Computed values

| Compound | Case | Theory | Remark | Result |
|---|---|---|---|---|
| Ni(dmap)2 adsorbed on Ni/Si-terminated NiSi(111) | dmap: 1-dimethylamino-2-propoxide | RPBE//rev-vdW-DF2 | the same calculation in rev-vdW-DF2 missed its lab check on binding energies; some starts fell apart, so it may be short-lived | harmonic ΔG_ads at 200 °C, 10 Pa -1.37 eV; harmonic ΔG_ads at 300 °C, 10 Pa -1.10 eV; harmonic ΔG_ads at 400 °C, 10 Pa -0.83 eV |
| HI adsorbed on Si/Ti-terminated Ti5Si3(0001) | - | optB88-vdW//rev-vdW-DF2 | the same calculation in rev-vdW-DF2 missed its lab check on binding energies; the program warned about an electronic state; some starts fell apart, so it may be short-lived | harmonic ΔG_ads at 200 °C, 10 Pa 0.25 eV; harmonic ΔG_ads at 300 °C, 10 Pa 0.47 eV; harmonic ΔG_ads at 400 °C, 10 Pa 0.69 eV |
| Al/Ru-terminated RuAl(110) with adsorbed Al(CH3CH(CH2)CH3)2(EtCp) | - | optB88-vdW//rev-vdW-DF2 | the same calculation in rev-vdW-DF2 missed its lab check on binding energies; an adsorbate's ring lies on the surface, and has nearly left its metal; some starts fell apart, so it may be short-lived | harmonic ΔG_ads at 200 °C, 10 Pa -1.79 eV; harmonic ΔG_ads at 300 °C, 10 Pa -1.42 eV; harmonic ΔG_ads at 400 °C, 10 Pa -1.06 eV |
| CoH(PF3)4 adsorbed on Co/Si-terminated CoSi2(110) | - | r2SCAN+rVV10//rev-vdW-DF2 | the same calculation in rev-vdW-DF2 missed its lab check on binding energies | harmonic ΔG_ads at 200 °C, 10 Pa 0.73 eV; harmonic ΔG_ads at 300 °C, 10 Pa 1.00 eV; harmonic ΔG_ads at 400 °C, 10 Pa 1.27 eV |
| Al(Me-amd)Cl2 adsorbed on Al/Co-terminated CoAl(110) | Me-amd: N,N'-dimethylacetamidinate | r2SCAN+rVV10//rev-vdW-DF2 | the same calculation in rev-vdW-DF2 missed its lab check on binding energies; the slab's lower magnetic state isn't used | harmonic ΔG_ads at 400 °C, 10 Pa -0.09 eV |
| Mo(C6H6)2 adsorbed on Mo/N-terminated β-Mo2N(001) | - | r2SCAN+rVV10//rev-vdW-DF2 | the same calculation in rev-vdW-DF2 missed its lab check on binding energies; an adsorbed state has a lower form, perhaps behind a barrier | harmonic ΔG_ads at 300 °C, 10 Pa -0.38 eV; harmonic ΔG_ads at 400 °C, 10 Pa -0.12 eV |
| CuCl adsorbate on Al/Cu-terminated θ-phase CuAl2(101) | - | optB88-vdW//rev-vdW-DF2 | the same calculation in rev-vdW-DF2 missed its lab check on binding energies | harmonic ΔG_ads at 200 °C, 10 Pa -2.25 eV; harmonic ΔG_ads at 300 °C, 10 Pa -2.01 eV; harmonic ΔG_ads at 400 °C, 10 Pa -1.78 eV |
| Rh(MeCp)(chd) adsorbed on Rh(100) | chd: 1,3-cyclohexadiene | rev-vdW-DF2 | this method missed its lab check on binding energies; an adsorbed state has a lower form, perhaps behind a barrier | harmonic ΔG_ads at 200 °C, 10 Pa -0.47 eV; harmonic ΔG_ads at 300 °C, 10 Pa -0.20 eV; harmonic ΔG_ads at 400 °C, 10 Pa 0.07 eV |
| HF adsorbed on silicon-terminated ZrSi2(021) (lattice axes c < a < b) | - | r2SCAN+rVV10//rev-vdW-DF2 | the same calculation in rev-vdW-DF2 missed its lab check on binding energies | harmonic ΔG_ads at 200 °C, 10 Pa 0.51 eV; harmonic ΔG_ads at 300 °C, 10 Pa 0.72 eV; harmonic ΔG_ads at 400 °C, 10 Pa 0.94 eV |
| Al(iPr-amd)(CH3)2 adsorbed on Cu(111) | iPr-amd: N,N'-diisopropylacetamidinate | r2SCAN+rVV10//rev-vdW-DF2 | the same calculation in rev-vdW-DF2 missed its lab check on binding energies | harmonic ΔG_ads at 200 °C, 10 Pa 0.17 eV |
| Ir(acac)(CO)2 adsorbed on Ir(100) | acac: acetylacetonate | optB88-vdW//rev-vdW-DF2 | the same calculation in rev-vdW-DF2 missed its lab check on binding energies | harmonic ΔG_ads at 200 °C, 10 Pa -1.91 eV; harmonic ΔG_ads at 300 °C, 10 Pa -1.60 eV; harmonic ΔG_ads at 400 °C, 10 Pa -1.30 eV |
| Al(CH3CH(CH2)CH3)2(CH2CHCH2) adsorbed on Al-terminated Ni2Al3(10-11) | - | optB88-vdW//rev-vdW-DF2 | the same calculation in rev-vdW-DF2 missed its lab check on binding energies; some starts fell apart, so it may be short-lived | harmonic ΔG_ads at 200 °C, 10 Pa -1.05 eV; harmonic ΔG_ads at 300 °C, 10 Pa -0.73 eV; harmonic ΔG_ads at 400 °C, 10 Pa -0.42 eV |
| CH2CH2CH2CH2CH2 ring adsorbed on the silicon-terminated (210) face of HfSi (axes ordered b < c < a) | - | r2SCAN+rVV10//rev-vdW-DF2 | the same calculation in rev-vdW-DF2 missed its lab check on binding energies | harmonic ΔG_ads at 200 °C, 10 Pa 0.55 eV; harmonic ΔG_ads at 300 °C, 10 Pa 0.80 eV; harmonic ΔG_ads at 400 °C, 10 Pa 1.04 eV |
| HN(CH3)2/Pt(111) adsorption system | - | rev-vdW-DF2 | this method missed its lab check on binding energies | harmonic ΔG_ads at 200 °C, 10 Pa -0.18 eV; harmonic ΔG_ads at 300 °C, 10 Pa 0.08 eV; harmonic ΔG_ads at 400 °C, 10 Pa 0.33 eV |
| H2 adsorbed on Al/Cu-terminated η2-CuAl(001) (axes b < c < a) | - | optB88-vdW//rev-vdW-DF2 | the same calculation in rev-vdW-DF2 missed its lab check on binding energies | harmonic ΔG_ads at 200 °C, 10 Pa 0.67 eV; harmonic ΔG_ads at 300 °C, 10 Pa 0.81 eV; harmonic ΔG_ads at 400 °C, 10 Pa 0.95 eV |
| NO on the Al-terminated (110) surface of D0₂₃ ZrAl3 | - | rev-vdW-DF2 | this method missed its lab check on binding energies; some starts fell apart, so it may be short-lived | harmonic ΔG_ads at 200 °C, 10 Pa -1.95 eV; harmonic ΔG_ads at 300 °C, 10 Pa -1.68 eV; harmonic ΔG_ads at 400 °C, 10 Pa -1.42 eV |